Calculated properties

compound & space group & system & theory & calculated band gap [eV] \\
\hline
orthorhombic CoIn$_{2}$ & Fddd & +0.75% uniaxial strain along [001] & r²SCAN+SOC & 0.00 \\